Simulation summary

At the r2SCAN level, an O atom (bonded to 2 In and 2 Zn; 3.68 Å from the defect) at an O vacancy holding one H (charge +1; as H on metal; the missing O was bonded to 2 In, 1 Ga and 1 Zn; nearest metals Zn at 2.1 Å, Ga at 2.2 Å, In at 2.6 Å, In at 2.7 Å and Ga at 3.3 Å) in low-density amorphous InGaZnO$_{4}$ (4.75 g/cm³) (remark: not checked against measurements; a learned potential made the glass; without the cell's charged background, about 0.2 eV higher per unit of positive charge; with the core hole its sign may differ) shows an O 1s binding energy shift without final-state effects, relative to the O average in the defect-free film of -0.07 eV and an initial-state ΔBE(O 1s) vs. the same atom without the defect of 0.12 eV.